DFT results

Crystal; Case; Functional; Remark; Core-level Zn 2p binding-energy shift (relative to its element's mean in the defect-free film) [eV]
amorphous gallium zinc oxide with an atomic Ga:Zn ratio of 1:5; "Zn atom (with a share of the trapped electrons; neighbours O at 1.96, 1.97 and 2.04 Å; nearest metal Zn at 2.51 Å; 1.63 Å from the defect) at an O vacancy (charge 0; the missing O was bonded to 1 Ga and 3 Zn; nearest metals Zn at 1.5 Å, Zn at 1.6 Å, Zn at 1.6 Å, Ga at 2.6 Å and Zn at 3.2 Å)"; r²SCAN ΔSCF; "not checked against measurements; a learned potential made the glass"; -0.32
amorphous In-Zn oxide (In:Zn = 1:5); "Zn atom (neighbours O at 1.87, 1.92, 1.99 and 2.43 Å; nearest metal Zn at 2.60 Å; 2.4 Å from the defect) at interstitial H (charge +1; as a hydroxyl; nearest metals Zn at 2.4 Å, Zn at 2.4 Å, Zn at 2.5 Å, In at 2.7 Å and Zn at 2.7 Å)"; r²SCAN ΔSCF; "not checked against measurements; a learned potential made the glass; without the cell's charged background, about 0.2 eV higher per unit of positive charge"; 0.35
amorphous indium zinc oxide with an atomic In:Zn ratio of 1:3; "Zn atom (neighbours O at 1.88, 1.89 and 1.90 Å; nearest metal Zn at 2.74 Å; 2.22 Å from the defect) at an O vacancy (charge +2; the missing O was bonded to 1 In and 3 Zn; nearest metals Zn at 2.2 Å, Zn at 2.2 Å, In at 2.6 Å, Zn at 2.6 Å and Zn at 3.5 Å)"; LAK ΔSCF on r²SCAN geometries; "not checked against measurements; a learned potential made the glass; without the cell's charged background, about 0.2 eV higher per unit of positive charge"; 0.74